Computed values

formula & symmetry & method & result \\
\hline
HfTi$_{3}$ & Imm2 & GGA-PBE & density of states N(E) averaged over approximately E$_{F}$ ± 0.4 eV 1.242 states/eV per atom; direction-averaged Drude plasma frequency 3.673 eV; (ρλ)_avg over directions 12.57 10⁻¹⁶ Ω m²; mixing energy relative to Hf and Ti in the P63/mmc structure 34.39 meV atom⁻¹ \\
ZrTi$_{3}$Cr$_{2}$N$_{6}$ & P2/m & GGA-PBEsol & density of states N(E) averaged over approximately E$_{F}$ ± 0.4 eV 0.434 states/eV per atom; degree of spin polarisation around E$_{F}$ -11.14 %; maximum local spin moment 1.948 μB \\